Calculated properties

1. freestanding ZnO thin film with (0001) orientation and 7 cation layers derived from the wurtzite structure (P63mc), 2×2 cell, with 2 × (OH⁻ added on the positive face and H⁺ added on the negative face), doped with 2 N for O and 1 O vacancy per 36 Å² cell, dopants in the middle layers: r2SCAN+rVV10 (remark: not checked against measurements; unsure, as the film's gap is nearly or fully closed in r2SCAN+rVV10) solution energy (taking up NH3 and giving off H2O) 3.190 eV per N